Simulation summary

TaN (P-6m2, No. 187), WC-type crystal, [-1-123] shear loading on (11-22), cell otherwise free to relax by RPBE -> true shear stress (at 1.4% shear strain) 3.81 GPa, true shear stress (at 3.5% shear strain) 9.69 GPa, true shear stress (at 7% shear strain) 19.8 GPa, true shear stress (at 10.5% shear strain) 30.2 GPa, true shear stress (at 14% shear strain) 40.3 GPa, true shear stress (at 17.5% shear strain) 50.0 GPa
interstitial hydrogen in amorphous indium gallium oxide (In:Ga = 3:1), +1 charge, hydroxyl H on an O linked to Ga at 2.11 Å and In at 2.27, 2.57 Å, next O at 1.93 Å from H by r2SCAN (remark: a learned potential made the glass; this method's wavenumbers just missed their lab check) -> harmonic O-H stretch wavenumber 3551 cm-1, O-H bond length 0.974 Å, Bader charge of H 0.59 e
amorphous SiO₂ bearing 2.1 trimethylsiloxy groups and 2.1 OH groups per nm², etch step (*O)3Si(OH) + HF(g) → (*O)3SiF + H2O(g) (HF replacing OH), Si site with initial Si-O bond lengths of 1.60, 1.61, 1.62 and 1.65 Å, cleavage of the 1.62 Å bond, 1.45 nm² surface cell by HSE06-D3(BJ)//r2SCAN+rVV10 (remark: not checked against measurements; one patch of a glass that a learned potential made; one site of one small amorphous model) -> adsorption energy before reaction (negative if bound) -0.46 eV, reaction energy (from the separated reactants to the separated products) -0.07 eV, reaction energy (from the separated reactants to the adsorbed products, before desorption) -0.62 eV, desorption energy of the gaseous product 0.55 eV
pristine Rh(111), surface Rh atom (bonded to 9 Rh, and to C and Si of the adsorbate; 0.3 Å above the adsorbate-free surface's top heavy atom) beside reacted SiMe3Cl (split into C2H6Si (on Rh), CH3 (on Rh) and Cl (on Rh)), surface concentration Γ = 1.01 nm⁻² by r2SCAN on r2SCAN+rVV10 geometries (remark: other products may be lower) -> Bader charge of Rh (ground state) -0.22 e, Bader charge of Rh (with the core hole, counting its charge) -0.29 e
surface-bound F atom on Si-terminated TaSi₂(10-12) by detailed balance with unit sticking on rev-vdW-DF2 (remark: this method missed its lab check on binding energies) -> log10 of the desorption rate constant in s⁻¹ (200 °C) -39.2, log10 of the desorption rate constant in s⁻¹ (300 °C) -29.8, log10 of the desorption rate constant in s⁻¹ (400 °C) -23.3
polar orthorhombic (Pca21) Hf0.5Zr0.5O2 with Y on 6.25% of the cation sites and Ta on 6.25% of the cation sites, (001) film at -2% biaxial strain, one quasi-random Hf14Zr14Y2Ta2O64 cell by r2SCAN+rVV10 -> effective coordination number of Y 6.8, mean bond length of Y 2.238 Å, effective coordination number of Hf 6.8, mean bond length of Hf 2.118 Å, effective coordination number of Zr 6.8, mean bond length of Zr 2.129 Å
otherwise hydrogen-terminated Ge(110) surface, band of the symmetric Ge-H stretch of GeH3 bonded to Ge (one mode per cell) at the reacting site before the step GeH3* → GeH* + H2(g) (at two bonded surface atoms (Ge-GeH3 and Ge-H)), 1.4 nm² surface cell by PBEsol (remark: not checked against measurements) -> infrared intensity (per cell, field normal to the surface) 39 km/mol
atomic O adsorbed on hydroxylated bixbyite In2O3(111), with 3.4 bridging OH per nm², at an adsorbate coverage of 0.56 per square nanometre by r2SCAN+rVV10 (remark: not checked against measurements; a bond of the surface opens) -> adsorption energy (negative if bound) -2.19 eV, adsorption energy (against half a free O2 molecule) 0.64 eV
the aqueous equilibrium [Fe(OH)(H2O)5]⁺ ⇌ [Fe(OH)2(H2O)4] + H⁺ by r2SCAN-D4/SMD//B3LYP-D4 with 12 explicit outer waters (remark: the same calculation in ωB97M-V/SMD missed its lab check; the method's mean absolute error on like measurements is 2.6 log units) -> pKa at 25 °C 7.8
amorphous In-Ga-Zn-O (In:Ga:Zn = 3:1:1), O atom (bonded to 2 In and 1 Ga at 1.86 to 2.20 Å), undefected host, quenched structure no. 2 by r2SCAN (remark: such values missed their lab check; a learned potential made the glass) -> quadrupole coupling C_Q of ¹⁷O 4.98 MHz, field-gradient asymmetry η 0.87
LiNbO3 (R3c), LiNbO3-type structure, in tension along [10-1-1], other stresses relaxed by r2SCAN -> distance between the Nb-O neighbours that the load stretches most (at 0% tensile strain) 2.135 Å, distance between the Nb-O neighbours that the load stretches most (at 1% tensile strain) 2.174 Å, distance between the Nb-O neighbours that the load stretches most (at 2.5% tensile strain) 2.235 Å, distance between the Nb-O neighbours that the load stretches most (at 5% tensile strain) 2.336 Å, distance between the Nb-O neighbours that the load stretches most (at 7.5% tensile strain) 2.440 Å, distance between the Nb-O neighbours that the load stretches most (at 8.8% tensile strain) 2.493 Å
theta-Al₂O₃, substitutional Hf on the Al site (HfAl), ground-state structure at each charge state q by r2SCAN (remark: not checked against measurements) -> relaxation volume (charge -1, Fermi level at the valence band top) 13.0 Å³, relaxation volume (charge -1, Fermi level at the conduction band bottom) 5.8 Å³, slope of the formation energy with tensile biaxial strain in the (001) plane (charge -1, Fermi level at the valence band top) -290 meV/%, slope of the formation energy with tensile strain under uniaxial stress along [100] (charge -1, Fermi level at the valence band top) -104 meV/%
anatase TiO2 with 1 Hf for Ti in 8 formula units, (101) film at +2% biaxial strain, space group P1, the ideal anatase cell's axes, single domain at 0 K and fixed strain by PBEsol (remark: the same calculation in r2SCAN+rVV10 missed its lab check; the cell is polar, so this may be a frozen ferroelectric's response; r2SCAN+rVV10 missed a lab check of how strain shifts anatase's soft mode) -> polarization induced by 1 MV/cm (normal to the film, in the softer sense) 4.84 μC/cm², energy density stored at 1 MV/cm (normal to the film, in the softer sense) 2.38 J/cm³
gas-phase reaction AsH2Br → AsH2 + Br by PBE0-D3(BJ) -> As-Br distance to the leaving ligand in the reactant 2.345 Å, total Wiberg-Mayer bond order to the leaving ligand 0.95, relaxed force constant of the bond that breaks 198 N/m, Bader charge on the leaving ligand in the reactant -0.40 e, electronic dissociation energy to unrelaxed fragments 279 kJ/mol
clean RuAl(110) surface, surface Ru atom (bonded to 6 Al and 4 Ru, and to F of the adsorbate; level with the adsorbate-free surface's top heavy atom) beside reacted XeF2 (split into Xe (on Ru), F (on Al) and F (on Al and Ru)), surface concentration Γ = 1.00 nm⁻² by PBEsol ΔSCF on r2SCAN+rVV10 geometries (remark: its lab check passed, but had no case like this; its calibration, in a metal, may not carry over; other products may be lower) -> core-level Ru 3d5/2 binding energy (from the Fermi level, calibrated to one measured line) 278.56 eV
bare Cu(111), reaction C4H10O3P* + H2O → BuPO3H2 + OH* at a full inhibitor layer of butylphosphonic acid (bound by BuPO3H2 → PC4H10O3* + ½ H2; 5.4 per nm²), 1.48 nm² cell by r2SCAN+rVV10 (remark: this method missed its lab check on layers' densities and losses; includes a rearrangement of the surface; other bonds change too) -> activation barrier (from the adsorbed state) 0.74 eV